First-principles data

GaP, S(P)–S(P) complex, charge +1, spin 1/2, about C2v symmetry, nucleus: P with 4 Ga at 2.36 Å, 5.97 Å from the atom with the most spin, mean of 4 alike; DD-PBE0 on HSE06 geometries (remark: this charge is never the stable one; the isotropic part lacks core polarization); isotropic ³¹P hyperfine coupling constant: 41.8 MHz; axial hyperfine parameter b of phosphorus-31 (with A∥ = a + 2b): 2.30 MHz
InP, C(P)–C(P) complex, charge +1, spin 1/2, about Cs symmetry, nucleus: P with 4 In at 2.55 to 2.57 Å, 2.55 Å from the atom with the most spin, mean of 2 alike; DFT-HSE06 (remark: this charge is never the stable one; the isotropic part lacks core polarization); isotropic ³¹P hyperfine coupling constant: 77.1 MHz; axial hyperfine parameter b of phosphorus-31 (with A∥ = a + 2b): 13.2 MHz